Calculated properties

r2SCAN+rVV10 predicts that NiPdTe3 (No. 186) (no spin) has a mean atomic volume of 22.0 Å3/atom.